Simulation summary

Eu3AsBr3 (Pm-3m, no. 221)
functional: r²SCAN+rVV10
Eu magnetic moment: 6.86 μB
As magnetic moment: -0.13 μB

Na3UV2S6 (C2/m, no. 12)
functional: r2SCAN
U magnetic moment: 1.76 μB
V magnetic moment: 2.22 μB

MgFe2Pd8 (C2/m, no. 12)
functional: r2SCAN
Fe magnetic moment: 3.49 μB

ZrFe4Au (F-43m, no. 216)
functional: r2SCAN
Zr magnetic moment: -0.61 μB
Fe magnetic moment: 2.64 μB
Au magnetic moment: 0.05 μB